Relaxed structures from a DFT study of these cases:
- a C dangling bond (backed by three Si) with added SH near the interface of Al2O3 on 4H-SiC(0001)
- a C dangling bond (backed by three Si) near the interface of Al2O3 on 4H-SiC(0001)

They can include metastable forms and reference structures, such as a clean host or a free molecule. Learned potentials proposed many of the starting structures, and made any amorphous part.

A periodic cell (Al50C75H4O81SSi75, charge +1, net moment 1 μB), relaxed in r2SCAN:
286
Lattice="11.0974 0 0 -0.4268 11.0892 0 0.2194 0.2714 24.2736" pbc="T T T"
C 8.183 0.817 0.107
C 10.325 3.132 0.166
C 7.312 3.783 0.169
C 4.287 4.501 0.185
C 6.469 6.699 0.214
C 0.45 8.292 0.236
C 5.58 9.676 0.199
C 0.053 0.085 0.259
C 5.183 1.573 0.331
C 1.312 5.287 0.33
C 3.429 7.617 0.334
C 8.651 8.931 0.257
C 2.614 10.565 0.35
C 2.23 2.4 0.369
C 9.457 6.041 0.491
Si 6.491 0.307 0.809
Si 0.469 1.871 0.816
Si 8.608 2.55 0.762
Si 4.729 6.25 0.787
Si 6.871 8.443 0.811
Si 5.612 3.32 0.852
Si 7.697 5.477 0.892
Si 1.726 7.076 0.896
Si 0.909 9.969 0.935
Si 9.001 10.722 0.868
Si 3.511 1.145 1.028
Si 2.661 4.103 1.019
Si 3.935 9.286 0.964
Si 10.741 4.736 1.061
Si 9.929 7.803 1.056
C 6.476 0.339 2.731
C 0.496 1.827 2.734
C 8.609 2.559 2.701
C 4.736 6.273 2.719
C 6.903 8.472 2.726
C 5.614 3.316 2.753
C 7.742 5.509 2.774
C 1.754 7.009 2.79
C 3.901 9.26 2.824
C 0.926 9.97 2.807
C 9.024 10.694 2.758
C 3.485 1.115 2.859
C 2.626 4.067 2.856
C 10.737 4.772 2.88
C 9.89 7.752 2.878
Si 1.768 0.605 3.433
Si 9.876 1.337 3.383
Si 6.903 2.067 3.367
Si 9.005 4.266 3.425
Si 6.024 5.039 3.397
Si 3.053 5.8 3.436
Si 8.159 7.242 3.419
Si 5.188 7.991 3.387
Si 2.2 8.736 3.441
Si 10.31 9.49 3.45
Si 7.317 10.198 3.389
Si 4.357 10.962 3.445
Si 3.928 2.836 3.457
Si 0.923 3.532 3.459
Si 0.074 6.511 3.478
C 1.767 0.594 5.315
C 9.879 1.334 5.284
C 6.893 2.066 5.273
C 3.914 2.818 5.329
C 0.921 3.535 5.331
C 9.015 4.279 5.309
C 6.03 5.034 5.289
C 3.051 5.778 5.32
C 0.066 6.502 5.343
C 8.165 7.242 5.304
C 5.184 7.983 5.288
C 2.196 8.722 5.324
C 10.307 9.475 5.322
C 7.317 10.195 5.285
C 4.337 10.947 5.321
Si 6.471 0.341 5.927
Si 3.478 1.086 5.942
Si 0.486 1.814 5.946
Si 8.59 2.555 5.927
Si 5.625 3.307 5.93
Si 10.728 4.77 5.949
Si 7.738 5.519 5.932
Si 4.759 6.265 5.939
Si 9.874 7.741 5.941
Si 6.886 8.475 5.932
Si 3.908 9.216 5.943
Si 9.019 10.7 5.93
Si 2.628 4.046 5.95
Si 1.773 6.998 5.963
Si 0.918 9.955 5.95
C 6.461 0.331 7.805
C 3.475 1.076 7.817
C 0.491 1.805 7.822
C 8.585 2.55 7.811
C 5.624 3.302 7.811
C 2.626 4.034 7.828
C 10.729 4.764 7.825
C 7.747 5.518 7.808
C 4.759 6.256 7.821
C 1.77 6.982 7.839
C 9.875 7.737 7.81
C 6.883 8.469 7.813
C 3.903 9.209 7.831
C 0.921 9.938 7.826
C 9.019 10.693 7.809
Si 8.154 0.821 8.447
Si 5.188 1.571 8.433
Si 10.295 3.03 8.441
Si 4.339 4.528 8.45
Si 8.588 8.963 8.448
Si 2.201 2.306 8.455
Si 7.326 3.807 8.46
Si 1.339 5.254 8.468
Si 9.451 6.015 8.451
Si 6.469 6.741 8.464
Si 3.477 7.482 8.47
Si 0.483 8.21 8.463
Si 5.611 9.697 8.471
Si 2.621 10.444 8.468
Si 10.734 11.164 8.45
C 8.133 0.807 10.337
C 5.185 1.577 10.3
C 10.283 3.007 10.315
C 4.338 4.515 10.34
C 9.465 6.021 10.319
C 6.473 6.73 10.344
C 0.488 8.189 10.349
C 8.582 8.96 10.32
C 10.738 11.141 10.333
C 2.207 2.304 10.357
C 7.334 3.818 10.37
C 1.335 5.229 10.365
C 3.465 7.471 10.364
C 5.602 9.688 10.371
C 2.617 10.447 10.369
Si 0.486 1.788 10.915
Si 8.57 2.525 10.9
Si 5.633 3.291 10.923
Si 2.632 4.026 10.947
Si 10.697 4.744 10.947
Si 9.006 10.675 10.916
Si 6.42 0.328 10.985
Si 3.495 1.088 10.962
Si 7.79 5.561 11.033
Si 4.773 6.246 10.96
Si 1.756 6.944 10.969
Si 9.863 7.74 10.965
Si 6.884 8.447 11.008
Si 3.896 9.194 10.968
Si 0.915 9.901 10.972
H 0.517 1.747 12.389
H 4.745 6.215 12.45
O 10.579 4.647 12.526
O 6.206 0.411 12.623
O 3.637 1.175 12.639
O 8.456 2.451 12.561
O 5.625 3.206 12.591
O 2.78 4.02 12.623
O 1.81 6.883 12.625
O 9.74 7.897 12.617
O 6.92 8.307 12.606
O 3.811 9.294 12.61
O 0.885 9.684 12.614
O 9.067 10.73 12.551
O 7.986 5.713 12.659
Al 4.044 2.911 13.54
Al 4.26 10.853 13.478
Al 9.361 4.053 13.65
Al 8.105 7.404 13.553
Al 6.901 2.313 13.732
Al 1.963 8.45 13.699
Al 10.142 9.414 13.697
Al 9.567 1.021 13.775
Al 2.544 5.387 13.941
O 10.335 2.588 14.156
O 10.463 11.085 14.432
O 7.962 1.001 14.611
O 5.138 1.93 14.626
O 7.732 3.729 14.576
O 8.691 8.883 14.639
O 2.687 10.1 14.589
O 3.944 4.366 14.705
O 2.854 7.05 14.715
O 0.424 8.71 14.776
O 2.017 1.613 14.936
Al 1.072 11 14.893
O 1.261 4.5 14.956
O 9.751 5.213 15.001
Al 0.708 2.751 15.092
O 5.128 10.473 15.142
O 7.602 6.783 15.22
Al 7.948 5.098 15.692
Al 6.683 11.159 15.787
Al 0.11 5.44 15.955
Al 3.78 9.591 16.039
Al 4.724 1.329 16.227
Al 8.1 8.338 16.211
Al 4.452 4.339 16.386
Al 2.826 7.129 16.474
O 0.959 6.825 16.608
Al 0.342 8.532 16.603
O 0.526 10.578 16.637
O 10.944 2.322 16.666
O 6.232 4.344 16.756
O 4.501 8.014 16.776
O 2.254 8.833 16.8
O 6.382 1.343 16.902
O 7.379 9.988 16.896
O 3.43 11.086 17.015
O 4.022 2.725 17.111
O 3.282 5.488 17.188
O 9.644 8.225 17.224
O 8.93 5.039 17.268
Al 0.206 0.857 17.567
O 0.36 4.638 17.597
Al 6.838 2.911 17.688
O 7.237 7.427 17.66
Al 10.036 3.533 17.758
Al 1.897 10.343 17.851
O 8.512 2.615 18.114
Al 5.596 7.795 18.139
Al 8.644 6.49 18.235
Al 1.916 5.107 18.317
O 1.809 0.98 18.421
Al 3.228 2.042 18.543
O 9.605 11.224 18.559
O 0.513 8.984 18.666
Al 7.152 10.291 18.684
O 5.558 9.461 18.89
Al 9.876 8.899 19.064
O 2.372 3.51 19.16
O 2.756 9.765 19.236
O 10.601 2.665 19.297
O 6.072 3.387 19.329
Al 9.158 1.462 19.437
O 5.229 6.505 19.447
O 4.533 1.135 19.485
O 7.87 5.493 19.549
O 1.891 6.382 19.526
O 9.783 7.04 19.526
O 7.361 0.78 19.572
O 8.173 9.21 19.602
Al 4.275 10.427 19.628
Al 6.25 5.071 19.856
Al 1.634 8.344 19.962
Al 0.991 2.947 20.133
Al 5.903 1.967 20.427
Al 9 6.05 20.781
O 3.148 8.151 20.886
Al 4.349 6.979 20.954
O 10.144 9.587 20.982
O 1.52 1.54 21.128
O 0.684 4.373 21.127
O 9.693 1.07 21.205
Al 1.694 5.931 21.319
Al 8.446 9.098 21.413
O 4.481 10.368 21.411
Al -0.171 11.279 21.395
O 0.751 7.482 21.46
O 1.339 9.905 21.464
O 4.462 2.601 21.593
O 3.518 5.5 21.556
O 8.063 7.314 21.599
O 6.35 5.084 21.736
O 7.171 2.227 21.789
O 9.105 4.45 21.751
O 5.6 7.877 21.864
O 7.236 10.3 21.975
Al 3.05 1.529 22.118
Al 2.96 9.53 22.088
Al 8.305 0.873 22.346
Al 7.555 3.857 22.455
Al 0.093 8.945 22.482
Al 5.675 9.602 22.504
Al 4.005 4.127 22.605
Al 10.819 4.267 22.635
Al 6.716 6.74 22.557
S 10.164 6.44 23.089
O 9.272 9.042 23.144
O -0.163 11.109 23.129
O 2.845 11.124 23.138
O 2.685 2.882 23.198
O 1.437 5.241 23.197
O 3.525 8.327 23.246
H 0.22 7.066 23.392
H 5.36 1.822 23.512

A periodic cell (Al50C75H4O81SSi75, charge +1, net moment 1 μB), relaxed in r2SCAN:
286
Lattice="11.0974 0 0 -0.4268 11.0892 0 0.2194 0.2714 24.2736" pbc="T T T"
C 8.183 0.835 0.122
C 10.33 3.153 0.186
C 7.321 3.799 0.171
C 4.298 4.518 0.19
C 6.475 6.719 0.217
C 0.452 8.302 0.221
C 5.583 9.693 0.2
C 0.036 0.162 0.279
C 5.19 1.593 0.34
C 1.323 5.295 0.327
C 3.436 7.632 0.335
C 8.673 8.966 0.257
C 2.63 10.584 0.343
C 2.238 2.415 0.381
C 9.465 6.061 0.498
Si 6.495 0.326 0.815
Si 8.615 2.568 0.773
Si 4.737 6.268 0.791
Si 6.882 8.468 0.803
Si 0.478 1.918 0.875
Si 5.622 3.338 0.858
Si 7.706 5.498 0.891
Si 1.731 7.092 0.89
Si 0.908 9.997 0.884
Si 9.003 10.756 0.9
Si 3.518 1.162 1.036
Si 2.669 4.123 1.022
Si 3.941 9.303 0.968
Si 10.745 4.761 1.066
Si 9.939 7.826 1.052
C 6.48 0.357 2.739
C 8.614 2.579 2.711
C 4.744 6.292 2.723
C 6.912 8.494 2.723
C 0.504 1.864 2.772
C 5.621 3.335 2.76
C 7.749 5.529 2.775
C 1.759 7.028 2.786
C 3.906 9.278 2.826
C 0.924 10 2.778
C 9.025 10.719 2.78
C 3.491 1.134 2.866
C 2.634 4.088 2.861
C 10.745 4.795 2.887
C 9.896 7.775 2.876
Si 1.773 0.626 3.437
Si 9.881 1.362 3.4
Si 6.908 2.086 3.374
Si 9.012 4.287 3.43
Si 6.032 5.058 3.4
Si 3.06 5.821 3.438
Si 8.166 7.263 3.419
Si 5.196 8.011 3.387
Si 2.199 8.76 3.43
Si 10.317 9.512 3.448
Si 7.32 10.218 3.398
Si 4.361 10.98 3.449
Si 3.935 2.856 3.462
Si 0.933 3.564 3.478
Si 0.078 6.534 3.479
C 1.773 0.609 5.319
C 9.884 1.354 5.296
C 6.898 2.083 5.279
C 3.919 2.836 5.335
C 0.928 3.558 5.345
C 9.022 4.297 5.314
C 6.036 5.052 5.293
C 3.057 5.797 5.322
C 0.072 6.521 5.346
C 8.171 7.26 5.305
C 5.191 8.001 5.289
C 2.199 8.741 5.317
C 10.315 9.493 5.323
C 7.322 10.212 5.293
C 4.343 10.964 5.324
Si 6.476 0.358 5.931
Si 3.484 1.102 5.945
Si 8.595 2.573 5.934
Si 5.631 3.324 5.934
Si 7.744 5.537 5.934
Si 4.765 6.283 5.941
Si 9.88 7.76 5.943
Si 6.891 8.491 5.935
Si 3.912 9.232 5.942
Si 9.025 10.716 5.934
Si 0.493 1.832 5.952
Si 2.636 4.065 5.957
Si 10.733 4.79 5.956
Si 1.778 7.018 5.964
Si 0.923 9.972 5.953
C 6.467 0.346 7.809
C 3.481 1.09 7.821
C 0.497 1.819 7.828
C 8.591 2.565 7.817
C 5.63 3.317 7.815
C 2.633 4.05 7.834
C 10.733 4.78 7.83
C 7.752 5.532 7.811
C 4.764 6.271 7.824
C 1.776 6.998 7.841
C 9.88 7.751 7.813
C 6.889 8.483 7.816
C 3.908 9.223 7.832
C 0.926 9.952 7.829
C 9.026 10.706 7.814
Si 8.16 0.835 8.448
Si 5.194 1.585 8.435
Si 10.301 3.044 8.445
Si 2.208 2.32 8.458
Si 7.331 3.821 8.463
Si 4.345 4.543 8.454
Si 1.344 5.269 8.471
Si 9.456 6.029 8.455
Si 6.474 6.755 8.466
Si 3.482 7.497 8.473
Si 0.488 8.225 8.466
Si 8.593 8.976 8.451
Si 5.617 9.712 8.472
Si 2.626 10.457 8.471
Si 10.741 11.177 8.455
C 8.142 0.817 10.338
C 5.191 1.587 10.302
C 10.29 3.018 10.318
C 4.344 4.527 10.345
C 9.469 6.031 10.323
C 6.477 6.742 10.345
C 8.588 8.97 10.323
C 10.745 11.151 10.339
C 2.214 2.314 10.358
C 7.339 3.827 10.372
C 1.34 5.239 10.37
C 3.471 7.485 10.368
C 0.491 8.2 10.354
C 5.611 9.701 10.372
C 2.622 10.456 10.371
Si 0.493 1.798 10.918
Si 8.577 2.534 10.901
Si 5.638 3.301 10.927
Si 2.638 4.035 10.947
Si 9.013 10.682 10.919
Si 6.43 0.341 10.984
Si 3.5 1.096 10.961
Si 10.701 4.753 10.953
Si 7.792 5.57 11.033
Si 4.778 6.258 10.964
Si 1.761 6.956 10.97
Si 9.867 7.748 10.968
Si 6.889 8.457 11.01
Si 3.906 9.209 10.971
Si 0.921 9.91 10.982
H 0.532 1.755 12.392
O 10.575 4.649 12.531
H 4.75 6.227 12.454
O 6.225 0.436 12.626
O 3.641 1.176 12.639
O 8.461 2.453 12.56
O 5.629 3.205 12.594
O 2.785 4.017 12.623
O 1.807 6.89 12.624
O 9.739 7.895 12.621
O 6.921 8.313 12.608
O 3.838 9.316 12.61
O 0.892 9.687 12.627
O 9.072 10.727 12.554
O 7.977 5.718 12.659
Al 4.053 2.899 13.535
Al 4.276 10.867 13.481
Al 8.096 7.394 13.554
Al 6.905 2.288 13.721
Al 9.363 4.028 13.651
Al 1.951 8.432 13.71
Al 10.132 9.399 13.709
Al 9.573 1.002 13.784
Al 2.549 5.362 13.946
O 10.345 2.567 14.148
O 10.456 11.062 14.45
O 7.969 0.985 14.614
O 5.131 1.898 14.62
O 7.733 3.708 14.574
O 8.677 8.871 14.644
O 2.687 10.064 14.604
O 3.952 4.343 14.705
O 2.853 7.025 14.713
O 0.419 8.689 14.786
O 2.016 1.574 14.944
Al 1.069 10.963 14.895
O 1.267 4.47 14.956
O 9.751 5.184 15.007
Al 0.713 2.72 15.091
O 5.129 10.464 15.146
O 7.603 6.76 15.22
Al 7.951 5.074 15.696
Al 6.691 11.142 15.79
Al 0.112 5.41 15.953
Al 3.788 9.559 16.039
Al 4.73 1.292 16.227
Al 8.088 8.313 16.213
Al 4.467 4.304 16.381
Al 2.832 7.095 16.468
O 0.964 6.794 16.604
Al 0.337 8.499 16.62
O 0.532 10.539 16.642
O 10.939 2.29 16.654
O 6.241 4.317 16.755
O 4.51 7.975 16.76
O 2.269 8.796 16.828
O 6.386 1.323 16.899
O 7.362 9.96 16.901
O 3.449 11.044 17.038
O 4.028 2.692 17.106
O 3.292 5.451 17.176
O 9.629 8.186 17.224
O 8.931 5.013 17.279
Al 0.209 0.829 17.56
O 0.365 4.6 17.589
Al 6.848 2.885 17.692
O 7.23 7.404 17.659
Al 10.038 3.498 17.756
Al 1.9 10.323 17.852
O 8.521 2.575 18.113
Al 5.59 7.762 18.136
Al 8.655 6.485 18.229
Al 1.932 5.041 18.292
O 1.816 0.963 18.396
Al 3.239 2.013 18.542
O 9.615 11.153 18.533
O 0.51 8.904 18.642
Al 7.114 10.258 18.686
O 5.518 9.43 18.883
Al 9.868 8.915 19.071
O 2.38 3.476 19.157
O 10.62 2.604 19.275
O 6.082 3.37 19.33
O 2.685 9.774 19.299
Al 9.168 1.398 19.42
O 4.535 1.117 19.492
O 7.856 5.5 19.549
O 1.923 6.32 19.498
O 5.216 6.49 19.451
O 9.781 7.028 19.531
O 7.346 0.752 19.555
O 8.15 9.195 19.608
Al 4.244 10.407 19.628
Al 1.66 8.172 19.849
Al 6.243 5.056 19.861
Al 1.001 2.885 20.129
Al 5.924 1.945 20.428
Al 8.989 6.044 20.777
O 3.121 8.136 20.881
Al 4.351 6.982 20.965
O 10.16 9.523 20.96
O 1.571 1.488 21.101
O 0.699 4.316 21.127
O 9.688 0.996 21.153
Al 1.72 5.854 21.323
O 0.784 7.415 21.4
Al 8.447 9.108 21.415
O 4.465 10.338 21.4
Al -0.143 11.236 21.483
O 4.486 2.602 21.599
O 3.538 5.484 21.55
O 8.093 7.315 21.642
O 9.116 4.45 21.749
O 6.36 5.081 21.741
O 1.254 9.947 21.73
O 7.199 2.215 21.787
O 5.61 7.874 21.856
O 7.23 10.298 21.984
Al 3.074 1.534 22.12
Al 2.933 9.527 22.097
Al 8.348 0.861 22.358
Al 0.08 8.757 22.436
Al 7.567 3.849 22.456
Al 5.664 9.605 22.506
Al 4.024 4.12 22.617
Al 10.829 4.249 22.64
Al 6.721 6.738 22.564
S 10.185 6.448 23.093
O 9.322 9.154 23.139
O 2.931 11.153 23.143
O 11.162 0.5 23.164
O 2.697 2.879 23.206
O 1.462 5.216 23.186
O 3.541 8.329 23.24
H 0.296 6.938 23.414
H 5.369 1.837 23.522

A periodic cell (Al50C75H4O81SSi75, charge +2), relaxed in r2SCAN:
286
Lattice="11.0974 0 0 -0.4268 11.0892 0 0.2194 0.2714 24.2736" pbc="T T T"
C 8.183 0.832 0.121
C 10.328 3.152 0.185
C 7.322 3.799 0.168
C 4.302 4.521 0.188
C 6.476 6.718 0.214
C 0.453 8.302 0.22
C 5.584 9.694 0.199
C 0.033 0.161 0.271
C 5.192 1.595 0.338
C 1.32 5.292 0.321
C 3.435 7.638 0.329
C 8.673 8.962 0.251
C 2.63 10.59 0.337
C 2.239 2.42 0.371
C 9.468 6.063 0.489
Si 6.498 0.325 0.814
Si 8.616 2.565 0.772
Si 4.743 6.268 0.792
Si 6.883 8.466 0.801
Si 0.482 1.917 0.871
Si 5.627 3.339 0.858
Si 7.708 5.496 0.888
Si 1.735 7.091 0.891
Si 0.913 9.997 0.881
Si 9.005 10.754 0.9
Si 3.523 1.164 1.033
Si 2.679 4.121 1.021
Si 3.946 9.308 0.968
Si 10.748 4.754 1.067
Si 9.944 7.825 1.053
C 6.479 0.358 2.737
C 8.614 2.58 2.71
C 4.744 6.294 2.721
C 6.912 8.495 2.722
C 0.504 1.865 2.768
C 5.621 3.337 2.759
C 7.75 5.53 2.772
C 1.759 7.029 2.785
C 3.906 9.28 2.825
C 0.924 10.002 2.775
C 9.025 10.719 2.78
C 3.491 1.137 2.863
C 2.633 4.091 2.858
C 10.744 4.796 2.886
C 9.897 7.776 2.875
Si 1.774 0.627 3.435
Si 9.882 1.363 3.398
Si 6.909 2.086 3.373
Si 9.011 4.287 3.429
Si 6.034 5.059 3.398
Si 3.062 5.823 3.438
Si 8.167 7.263 3.417
Si 5.197 8.013 3.387
Si 2.2 8.762 3.429
Si 10.318 9.513 3.447
Si 7.321 10.218 3.397
Si 4.363 10.982 3.448
Si 3.937 2.858 3.462
Si 0.933 3.564 3.476
Si 0.079 6.534 3.479
C 1.772 0.611 5.317
C 9.884 1.356 5.294
C 6.898 2.086 5.278
C 3.918 2.839 5.333
C 0.928 3.56 5.342
C 9.021 4.299 5.312
C 6.036 5.054 5.291
C 3.056 5.799 5.322
C 0.071 6.523 5.344
C 8.17 7.262 5.303
C 5.19 8.003 5.288
C 2.198 8.743 5.316
C 10.315 9.495 5.321
C 7.321 10.214 5.291
C 4.342 10.967 5.322
Si 6.475 0.361 5.93
Si 3.482 1.105 5.945
Si 8.593 2.576 5.933
Si 5.63 3.326 5.933
Si 7.742 5.54 5.934
Si 4.764 6.286 5.941
Si 9.878 7.763 5.941
Si 6.891 8.494 5.934
Si 3.911 9.235 5.941
Si 9.024 10.719 5.933
Si 0.491 1.834 5.952
Si 2.634 4.068 5.958
Si 10.731 4.793 5.955
Si 1.776 7.02 5.964
Si 0.922 9.975 5.953
C 6.467 0.349 7.806
C 3.481 1.092 7.819
C 0.498 1.821 7.827
C 8.591 2.567 7.815
C 5.629 3.319 7.813
C 2.632 4.051 7.834
C 10.733 4.781 7.829
C 7.752 5.534 7.81
C 4.764 6.272 7.822
C 1.776 7 7.84
C 9.88 7.753 7.811
C 6.889 8.485 7.813
C 3.908 9.225 7.83
C 0.926 9.953 7.828
C 9.027 10.708 7.812
Si 8.159 0.838 8.45
Si 5.192 1.588 8.436
Si 10.299 3.048 8.447
Si 2.207 2.323 8.46
Si 7.328 3.824 8.466
Si 4.343 4.546 8.457
Si 1.342 5.272 8.474
Si 9.453 6.034 8.456
Si 6.47 6.76 8.467
Si 3.481 7.501 8.476
Si 0.486 8.229 8.468
Si 8.592 8.98 8.452
Si 5.616 9.716 8.471
Si 2.624 10.46 8.473
Si 10.74 11.18 8.458
C 8.143 0.82 10.337
C 5.191 1.588 10.301
C 10.291 3.018 10.318
C 4.343 4.529 10.346
C 9.467 6.033 10.322
C 6.475 6.745 10.341
C 8.588 8.972 10.322
C 10.747 11.152 10.339
C 2.215 2.315 10.358
C 7.338 3.83 10.371
C 1.339 5.241 10.37
C 3.472 7.488 10.368
C 0.491 8.201 10.351
C 5.613 9.705 10.367
C 2.622 10.457 10.371
Si 0.497 1.798 10.923
Si 8.579 2.535 10.906
Si 5.639 3.301 10.934
Si 9.017 10.683 10.925
Si 6.435 0.342 10.988
Si 3.503 1.095 10.965
Si 2.639 4.035 10.953
Si 10.701 4.752 10.957
Si 7.792 5.57 11.038
Si 4.779 6.258 10.97
Si 1.762 6.956 10.975
Si 9.869 7.747 10.974
Si 6.892 8.458 11.013
Si 3.911 9.21 10.976
Si 0.924 9.907 10.99
H 0.538 1.757 12.395
O 10.564 4.65 12.532
H 4.753 6.228 12.458
O 6.231 0.441 12.626
O 3.642 1.174 12.638
O 8.46 2.457 12.561
O 5.627 3.204 12.597
O 2.783 4.016 12.625
O 1.803 6.892 12.624
O 9.737 7.895 12.621
O 6.918 8.318 12.607
O 3.856 9.325 12.608
O 0.893 9.678 12.629
O 9.071 10.728 12.556
O 7.967 5.727 12.658
Al 4.048 2.891 13.543
Al 4.284 10.868 13.488
Al 8.09 7.396 13.56
Al 6.907 2.285 13.725
Al 9.366 4.017 13.662
Al 1.936 8.42 13.725
Al 10.134 9.391 13.719
Al 9.578 0.994 13.795
Al 2.551 5.353 13.959
O 10.351 2.56 14.146
O 10.467 11.055 14.448
O 7.971 0.982 14.616
O 5.131 1.886 14.618
O 7.734 3.705 14.575
O 8.672 8.873 14.644
O 2.683 10.056 14.603
O 3.953 4.336 14.708
O 2.849 7.018 14.715
O 0.41 8.668 14.791
O 2.027 1.582 14.939
Al 1.079 10.972 14.9
O 1.265 4.469 14.959
O 9.751 5.178 15.009
Al 0.717 2.719 15.096
O 5.131 10.457 15.145
O 7.604 6.758 15.222
Al 7.948 5.071 15.7
Al 6.693 11.137 15.791
Al 0.11 5.408 15.958
Al 3.79 9.553 16.038
Al 4.732 1.288 16.23
Al 8.086 8.312 16.215
Al 4.47 4.302 16.384
Al 2.834 7.091 16.471
O 0.968 6.787 16.614
Al 0.338 8.492 16.625
O 0.538 10.541 16.64
O 10.94 2.282 16.653
O 6.246 4.315 16.755
O 4.51 7.971 16.757
O 2.27 8.793 16.829
O 6.388 1.319 16.899
O 7.363 9.957 16.903
O 3.452 11.038 17.039
O 4.032 2.689 17.107
O 3.296 5.448 17.176
O 9.628 8.184 17.223
O 8.932 5.01 17.282
Al 0.213 0.827 17.565
O 0.366 4.593 17.59
Al 6.851 2.881 17.69
O 7.23 7.401 17.66
Al 10.038 3.493 17.755
Al 1.903 10.321 17.852
O 8.524 2.566 18.111
Al 5.59 7.758 18.133
Al 8.657 6.484 18.228
Al 1.932 5.039 18.286
O 1.82 0.961 18.401
Al 3.24 2.014 18.544
O 9.624 11.141 18.541
O 0.508 8.904 18.639
Al 7.107 10.253 18.686
O 5.514 9.424 18.884
Al 9.865 8.926 19.063
O 2.382 3.477 19.16
O 10.622 2.596 19.273
O 6.084 3.365 19.328
O 2.683 9.768 19.3
Al 9.17 1.392 19.418
O 5.212 6.485 19.449
O 4.534 1.115 19.495
O 7.854 5.498 19.55
O 1.924 6.318 19.495
O 9.78 7.031 19.531
O 7.346 0.748 19.558
O 8.147 9.194 19.608
Al 4.242 10.405 19.624
Al 1.66 8.168 19.838
Al 6.241 5.052 19.853
Al 1.002 2.886 20.126
Al 5.93 1.938 20.422
Al 8.987 6.045 20.771
O 3.113 8.13 20.886
Al 4.347 6.98 20.958
O 10.158 9.524 20.964
O 1.569 1.493 21.107
O 0.696 4.316 21.129
O 9.688 0.998 21.154
Al 1.717 5.855 21.311
O 0.78 7.414 21.397
Al 8.444 9.104 21.408
O 4.463 10.336 21.398
Al -0.145 11.241 21.478
O 4.49 2.603 21.6
O 3.53 5.486 21.557
O 8.091 7.311 21.644
O 6.35 5.074 21.741
O 1.252 9.955 21.737
O 7.199 2.212 21.788
O 9.113 4.452 21.752
O 5.603 7.87 21.857
O 7.232 10.293 21.987
Al 3.076 1.54 22.115
Al 2.932 9.528 22.088
Al 8.347 0.858 22.353
Al 0.079 8.76 22.424
Al 7.564 3.845 22.451
Al 5.663 9.602 22.501
Al 4.043 4.122 22.607
Al 10.816 4.247 22.632
Al 6.716 6.734 22.559
S 10.183 6.458 23.088
O 9.32 9.146 23.143
O 2.935 11.16 23.144
O 11.15 0.495 23.163
O 2.699 2.89 23.205
O 1.44 5.223 23.194
O 3.542 8.34 23.243
H 0.29 6.958 23.409
H 5.371 1.839 23.52
